First-principles data

at 0 K, PBEsol gives W3O6(BO3)2 (P1, #1) a largest clamped electro-optic coefficient of 116.00 pm/V, a maximum n³r (clamped) of 1350.5 pm/V and a maximum ratio of clamped n³r to the dielectric constant in the field direction of 28.85 pm/V. at 0 K, r2SCAN predicts that barium metaphosphate (Pna21, #33) has a largest clamped electro-optic coefficient of 0.36 pm/V, a n³r^S in the optimum orientation of 1.6 pm/V and a maximum ratio of clamped n³r to the dielectric constant in the field direction of 0.21 pm/V. at 0 K, r2SCAN gives CsNb2HO5 (I41md, #109) a largest clamped electro-optic coefficient of 36.08 pm/V, a n³r^S in the optimum orientation of 343.6 pm/V and a maximum ratio of clamped n³r to the dielectric constant in the field direction of 13.36 pm/V. at 0 K, r2SCAN predicts that Li3MgTaO5 (Cm, #8) has a largest clamped electro-optic coefficient of 6.82 pm/V, a n³r^S in the optimum orientation of 47.7 pm/V and a maximum ratio of clamped n³r to the dielectric constant in the field direction of 1.44 pm/V. at 0 K, r2SCAN+rVV10 gives AgGaGeSe4 (I-4, #82) a largest clamped electro-optic coefficient of 5.92 pm/V, a maximum n³r (clamped) of 116.2 pm/V and a constant-strain n³r normalised by the permittivity along the field for the most favourable direction of 11.85 pm/V. at 0 K, r2SCAN predicts that RbKPb2O3 (R32, #155) has a largest clamped electro-optic coefficient of 5.26 pm/V, a n³r^S in the optimum orientation of 47.9 pm/V and a maximum ratio of clamped n³r to the dielectric constant in the field direction of 4.43 pm/V. at 0 K, r2SCAN gives K2TaO3(OH) (Cm, #8) a largest clamped electro-optic coefficient of 20.10 pm/V, a n³r^S in the optimum orientation of 124.8 pm/V and a maximum ratio of clamped n³r to the dielectric constant in the field direction of 4.69 pm/V. at 0 K, r2SCAN gives CaTiOF4 (Pc, #7) a largest clamped electro-optic coefficient of 43.17 pm/V, a constant-strain n³r normalised by the permittivity along the field for the most favourable direction of 17.87 pm/V and a maximum n³r (clamped) of 261.3 pm/V. at 0 K, r2SCAN+rVV10 predicts that Cd3AsBr3 (Pm, #6) has a largest clamped electro-optic coefficient of 7.08 pm/V, a n³r^S in the optimum orientation of 72.3 pm/V and a maximum ratio of clamped n³r to the dielectric constant in the field direction of 7.96 pm/V. at 0 K, r2SCAN gives RbTlO(CO3) (Pm, #6) a largest clamped electro-optic coefficient of 10.45 pm/V, a n³r^S in the optimum orientation of 71.3 pm/V and a maximum ratio of clamped n³r to the dielectric constant in the field direction of 5.56 pm/V. at 0 K, the Pockels tensor gives K4Ge2SiTe6 (P-1) a largest clamped electro-optic coefficient of 0.00 pm/V, a maximum ratio of clamped n³r to the dielectric constant in the field direction of 0.00 pm/V and a n³r^S in the optimum orientation of 0.0 pm/V. at 0 K, the Pockels tensor gives elpasolite Na2LiAlH6 a largest clamped electro-optic coefficient of 0.00 pm/V, a maximum ratio of clamped n³r to the dielectric constant in the field direction of 0.00 pm/V and a n³r^S in the optimum orientation of 0.0 pm/V. at 0 K, r2SCAN gives KLiTa2O6 (P4mm, #99) a largest clamped electro-optic coefficient of 23.36 pm/V, a maximum n³r (clamped) of 212.8 pm/V and a maximum ratio of clamped n³r to the dielectric constant in the field direction of 10.26 pm/V. at 0 K, LDA gives KNbSiO5 (P41, #76) a largest clamped electro-optic coefficient of 13.20 pm/V, a maximum n³r (clamped) of 100.6 pm/V and a maximum ratio of clamped n³r to the dielectric constant in the field direction of 4.34 pm/V. at 0 K, the Pockels tensor gives CsHf(OH)5 (P-1, #2) a largest clamped electro-optic coefficient of 0.00 pm/V, a maximum ratio of clamped n³r to the dielectric constant in the field direction of 0.00 pm/V and a n³r^S in the optimum orientation of 0.0 pm/V. at 0 K, r2SCAN gives sodium bismuth titanate (R3, #146) a largest clamped electro-optic coefficient of 26.03 pm/V, a maximum n³r (clamped) of 383.5 pm/V and a constant-strain n³r normalised by the permittivity along the field for the most favourable direction of 12.06 pm/V.